Simulation summary

monoclinic (P21/c) Hf0.5Zr0.5O2 with V on 6.25% of cation sites and N on 3.12% of anion sites (stress-free, Hf15Zr15V2O62N2 SQS supercell, one configuration) was studied in LDA (remark: not checked against measurements), where its energy relative to the polar Pca21 phase equals -49.0 meV per formula unit. cyclic CH2CH2CH2CH2CH2 adsorbed on Si-terminated CoSi2(111) was studied in detailed balance with unit sticking on rev-vdW-DF2 (remark: this method missed its lab check on binding energies), where its log10 of the desorption rate constant in s⁻¹ (200 °C) equals 12.0, its log10 of the desorption rate constant in s⁻¹ (300 °C) equals 12.5 and its log10 of the desorption rate constant in s⁻¹ (400 °C) equals 12.9.